First-principles data

compound  space group  case  functional  remark  result
C4 Ta2 V1 W1  Pmm2  -  HSE  -  calculated energy band gap 0.0 eV
Ag1 Sn1  I4$_1$/amd  -  r²SCAN-L  -  calculated energy band gap 0.0 eV
GeC  P42/mnm  -  SOGGA11  -  static k value 12
Ag3 Au1 La2  Pmm2  -  OFR2  -  volume per atom 24 Å3/atom
Cl1 F3 Pd1 Rb2  Amm2  shear strain of +4.5% between the [001] and [010] directions  SevenNet-l3i5 (machine-learned potential)  without LO-TO splitting  ω$_{max}$(Γ) 463 cm-1
V1 W1  Cmmm  -  mBEEF  -  calculated energy band gap 0.0 eV
Fe1 Ti1  Cmmm  with the lattice vectors of MnFe  GGA-PBEsol  without LO-TO splitting  ω$_{max}$(Γ) 406 cm-1
Sn2 Te3  C2/m  -  rVV10  -  lattice constant a 7.527 Å; unit cell dimension b 4.358 Å; length of lattice vector c 10.19 Å; ρ 6.161 g/cm3; average nearest-neighbour interatomic distance 3.071 Å; mean Te–neighbor distance (3 nearest neighbors) 3.098 Å
Cu1 In1 Sc2  P4/mmm  -  BLYP  -  lowest Γ-point phonon frequency excluding acoustic modes (imaginary reported as negative) 87.96 cm-1
Au1 Cu4  I4/m  -  MS-B86bl  -  electronic density of states near the Fermi level (within about 0.2 eV) 0.298 states/eV per atom
ordered Hg$_{0.5}$Zn$_{0.5}$Te  I$\bar{4}$2d  under 3 GPa  N12  without LO-TO splitting  ω$_{max}$(Γ) 201 cm-1
lanthanum yttrium oxide (LaYO$_3$)  C2/m  -  r²SCAN  -  mean La–neighbor distance (7 nearest neighbors) 2.489 Å; mean Y–neighbor distance (7 nearest neighbors) 2.434 Å